First-principles data

[GGA-PBEsol] GaAlB2P4 in #8 (remark: doubtful): mean high-frequency relative permittivity = 10.59, polarization-averaged long-wavelength refractive index = 3.254
[HSE] FeRh2In in #225: formation energy per atom = -0.60 eV atom⁻¹
[SevenNet-0 (machine-learned potential)] Sc3Au2Cu in #123: lowest optical phonon frequency at Γ (imaginary shown as negative) = 42.28 1/cm
[HISS] SrAuAs in #194: lowest optical phonon frequency at Γ (imaginary shown as negative) = 50.82 1/cm
[r2SCAN+SOC] AuGeAs2 in #12, under biaxial strain of +1% in the (100) plane: mean atomic volume = 20.5 Å^3/atom
[r²SCAN] Cd3Zn2Se2Te3 in #160, under biaxial strain of +0.75% in the (0001) plane (remark: without LO-TO splitting): top zone-centre optical mode = 216 1/cm
[GGA-PBEsol] Ra4SO3 in #12: formation energy per atom = -2.18 eV atom⁻¹
[GGA-PBEsol] Ba2Mg3O5 in #71: electron band mass = 0.45 m₀